Calculated properties

The reaction Zr-O + H2 → Zr-H + H-O of one molecule with one Zr-O bond in ZrO2 (amorphous) (at one 2.07 Å bond picked for a low transition state, with the attacked Zr bonded to 6 O, and the leaving O to 3 Zr at angles of 126° and 129° to the bond, before the molecule comes) was studied in r2SCAN+rVV10 (remark: a learned potential made the glass), where its Bader charge of the attacked Zr equals 2.68 e and its Bader charge of the leaving O equals -1.31 e.
Within DD-r2SCAN, a Hf_Y center in bixbyite yttrium(III) oxide (lowest-energy configuration for each charge state) (remark: not checked against measurements) is found to have a relaxation volume (charge -1, Fermi level at the valence band top) of -0.9 Å³, a relaxation volume (charge -1, Fermi level at the conduction band bottom) of -5.6 Å³, a slope of the formation energy with tensile biaxial strain in the (001) plane (charge -1, Fermi level at the valence band top, minimum over orientations) of 1 meV/%, a slope of the formation energy with tensile biaxial strain in the (001) plane (charge -1, Fermi level at the valence band top, maximum over orientations) of 14 meV/%, a slope of the formation energy with tensile strain under uniaxial stress along [110] (charge -1, Fermi level at the valence band top, minimum over orientations) of -33 meV/% and a slope of the formation energy with tensile strain under uniaxial stress along [110] (charge -1, Fermi level at the valence band top, maximum over orientations) of 44 meV/%.
Within HSE06 ΔSCF on r2SCAN geometries, an O atom (neighbours Zn at 1.99 Å (which has 4 O), Zn at 2.01 Å (4 O), Zn at 2.03 Å (3 O), Zn at 2.04 Å (4 O); 3.33 Å from the defect) at an O vacancy holding two H (charge 0; as two H on metals; the missing O was bonded to 2 In and 2 Zn; nearest metals Zn at 1.9 Å, Zn at 2.3 Å, In at 2.4 Å, In at 2.6 Å and Zn at 2.7 Å) in amorphous InZnO_x (In/Zn = 1/3) (remark: not checked against measurements; a learned potential made the glass; includes a lasting rearrangement of the glass) is found to have a core-level O 1s binding-energy shift (relative to its element's mean in the defect-free film) of 0.07 eV.
the decomposition of adsorbed C2H5 to adsorbed C2H4 and adsorbed H on the silicon-terminated (10-11) face of hexagonal MoSi2 was studied in optB88-vdW//rev-vdW-DF2 (remark: not checked against measurements), where its reaction energy (each species adsorbed separately) equals -0.09 eV.
Within harmonic transition-state theory on RPBE//rev-vdW-DF2, the dissociation of adsorbed RhCl(PF3) into adsorbed Rh(PF3) and Cl on Rh(211) is found to have a log10 of the forward rate constant in s⁻¹ (200 °C) of 12.3, a log10 of the forward rate constant in s⁻¹ (300 °C) of 12.3, a log10 of the forward rate constant in s⁻¹ (400 °C) of 12.4 and a log10 of the backward rate constant in s⁻¹ (300 °C, per site at unit coverages) of 9.7.
Within r2SCAN meta-GGA, an O atom (bonded to 2 In, 1 Ga and 1 Zn; 3.48 Å from the defect) at an O vacancy (charge 0; the missing O was bonded to 1 In and 2 Ga; nearest metals Ga at 1.4 Å, Ga at 1.5 Å, In at 2.3 Å, In at 3.3 Å and In at 3.7 Å) in a-InGaZnO4 (cooling rate 270 K/ps) (remark: such values missed their lab check; a learned potential made the glass; includes a lasting rearrangement of the glass) is found to have a quadrupole coupling C_Q of ¹⁷O of -2.49 MHz and a field-gradient asymmetry η of 0.64.
Within DFT (PBEsol), the asymmetric 22.6° grain boundary (13 -11 3)/(7 13 -9) (Σ13) in fluorite NiSi2 (remark: not checked against measurements) is found to have a grain boundary energy of 0.97 J/m².
The reaction [C4H11O3Si]* + Ru(tmm)(CO)3 → [C4H11O3Si]Ru(tmm)(CO)2* + CO (Ru(tmm)(CO)3 = tricarbonyl(trimethylenemethane)ruthenium) at a full inhibitor layer of butyltrihydroxysilane (bound by Si(nBu)(OH)3 → SiC4H11O3* + H*; 2.8 per nm²) on methyl-terminated amorphous SiO2 with residual OH (2.8 Si-CH3 and 1.4 OH per nm²), a model of SiOCH (lateral cell area 1.45 nm², under 10 Pa of gas) was studied in transition-state theory on rev-vdW-DF2//r2SCAN+rVV10 (remark: not checked against measurements; an unconfirmed saddle; one patch of a glass that a learned potential made; the slab may have a lower form; with estimated vibrations), where its Arrhenius activation energy of the reaction from the adsorbed state (250 °C) equals 1.86 eV, its log10 of the rate constant of the reaction from the adsorbed state in s⁻¹ (250 °C) equals -4.9, its log10 of the reverse rate constant in s⁻¹ (250 °C) equals 8.3 and its log10 of the reaction probability per collision (250 °C) equals -18.3.
AlN (wurtzite), Gd content 33.3% of cation sites ((0001) thin film, in-plane biaxial strain +3%, one Al32Gd16N48 quasirandom supercell, homogeneous ferroelectric switching along the path through the planar h-BN-like configuration) was studied in r2SCAN+rVV10, where its spontaneous polarization (half the charge switched along c) equals 92.6 μC/cm², its mean travel of the anions relative to the cations equals 0.987 Å and its effective charge of an anion over its travel equals -3.07 e.
Within r2SCAN+rVV10, wurtzite GaN with Si on 18.8% of the cation sites and compensating vacancies on 6.25% of the cation sites (stress-free, one quasi-random Ga36Si9N48 cell) (remark: not checked against measurements) is found to have a longitudinal sound speed along c at open circuit of 8.34 km/s.
Within r2SCAN+rVV10, a surface Si atom (bonded to H and 2 Si, and to Cl of the adsorbate; level with the adsorbate-free surface's top heavy atom; one of 2 alike) beside reacted Cl2 (split into 2 × Cl (on Si)) on silicon (100) surface in the 2×1 reconstruction with one hydrogen atom bonded to each dimer atom (adsorbed at a surface density of 0.85 × 10¹⁴ per cm²) (remark: other products may be lower) is found to have a bond length Si-H of 1.48 Å, a bond length Si-Si of 2.34 Å and a bond length Si-Cl (to the adsorbate) of 2.08 Å.
the gas-phase reaction SnH2(CO) → SnH2 + CO was studied in PBE0-D3(BJ), where its Sn-C distance to the leaving ligand in the reactant equals 2.317 Å, its total Wiberg-Mayer bond order to the leaving ligand equals 0.72, its relaxed force constant of the bond that breaks equals 68 N/m, its Bader charge on the leaving ligand in the reactant equals -0.07 e and its electronic dissociation energy to unrelaxed fragments equals 64 kJ/mol.
Within PBEsol on rescaled r2SCAN geometries, a substrate-free layer, 0.21 nm thick, parallel to the (001) plane of titanium disilicide (TiSi2) [No. 70] (1 layer of atoms, conduction along [100] at a temperature of 300 K, axes a, b, c in order of increasing length) (remark: not checked against measurements) is found to have a ballistic conductance per width of 4.36 G₀/nm, a ballistic conductance per cross-sectional area of 1.59 ×10¹⁵ S/m², a ratio to the bulk's ballistic conductance per area of 2.37, a ratio to the bulk's conductivity (at the same constant relaxation time) of 2.53 and a share of the ballistic conductance in the majority spin channel of 47 %.
The reaction N-H* + Ru(tmm)(CO)3 → N-Ru(CO)3(tmm·H)* (Ru(tmm)(CO)3 = tricarbonyl(trimethylenemethane)ruthenium) at a full inhibitor layer of benzenethiol (bound by PhSH + NH2* → C6H5S* + NH3; 3.4 per nm²) on amorphous Si3N4 with 4.3 NH2 and 4.3 NH per nm² (1.16 nm² cell, gas at 10 Pa) was studied in transition-state theory on r2SCAN+rVV10 (remark: not checked against measurements; from a constrained structure, not a true saddle; its edge-sharing tetrahedra may be unusually reactive; one patch of a glass that a learned potential made; the slab has a lower form; with estimated vibrations), where its log10 of the prefactor of the reaction from the adsorbed state in s⁻¹ (250 °C) equals 13.2 and its log10 of the rate constant of the reaction from the adsorbed state in s⁻¹ (250 °C) equals -24.6.
Within ωB97M-V//ωB97X-D3(BJ), the reaction Ru(CO)(PF3)(g) → Ru(PF3)(g) + CO(g) (remark: not checked against measurements; unsure, as CCSD(T) disagrees; a ground state's spin is unsure) is found to have a bond dissociation energy at 0 K of 1.56 eV.
the CsCl-type RuAl(110) / Si-terminated fluorite NiSi2(111) junction (listed from the bottom up, strained by up to 1.4%, each crystal's close-packed rows turned from the last one's by 9°) was studied in RPBE (remark: the same calculation in r2SCAN missed its lab check; an idealized interface), where its work of adhesion (between the lower RuAl and the upper NiSi2) equals 2.55 J/m².